Computed values

crystal, space group, theory, energy relative to the composition-weighted average of VCoGe and VCoSi in their F-43m forms [meV/atom]
V2Co2SiGe, P-4m2, PET-OMat-S (machine-learned potential), 0.667